Formula	Symmetry	Theory	Formation energy per atom [eV/atom]
Hf3Si2	P4/mbm, no. 127	r²SCAN	-0.84
ScIr3B	Pm-3m, no. 221	r²SCAN	-0.70